DFT results

Calculations on the C(i) defect in hexagonal Ta5N6 (P63/mcm) (C kicks out one N and occupies its site, CH4 and H2 partial pressures of 1 bar each, neglecting compound formation) with r2SCAN+rVV10 on rescaled r2SCAN geometries (remark: not checked against measurements; the real crystal is probably full of vacancies, unlike this ideal one) yield a common logarithm of the equilibrium C-to-host atom ratio in solid solution at 100 °C of -58.0, a common logarithm of the equilibrium C-to-host atom ratio in solid solution at 400 °C of -30.0 and a common logarithm of the equilibrium C-to-host atom ratio in solid solution at 800 °C of -16.8.
With PBEsol on rescaled r2SCAN geometries, we obtain for the C–vacancy complex in hexagonal Hf (hafnium metal) (P63/mmc) (vacancies in thermal equilibrium, CH4 and H2 partial pressures of 1 bar each, neglecting compound formation) (remark: not checked against measurements; a site further from the vacancy may bind it more) a common logarithm of the equilibrium C-to-host atom ratio in solid solution at 100 °C of -14.6 and a common logarithm of the equilibrium C-to-host atom ratio in solid solution at 400 °C of -5.4.
Calculations on the C(i) defect in hexagonal Zr (zirconium) (P63/mmc) (CH4/H2 atmosphere at 1 bar per gas, in the absence of compound formation) with RPBE on rescaled r2SCAN geometries (remark: the same calculation in r2SCAN missed its lab check on heats of solution; beyond the dilute limit, so only a formal value) yield a common logarithm of the equilibrium C-to-host atom ratio in solid solution at 100 °C of 14.8, a common logarithm of the equilibrium C-to-host atom ratio in solid solution at 400 °C of 10.6 and a common logarithm of the equilibrium C-to-host atom ratio in solid solution at 800 °C of 8.8.